We ran HSE06 hybrid DFT on In3ScSe6Y2(010) [C2/m] (12.0 Å thick film) and found that its theoretical smallest direct gap is 1.701 eV.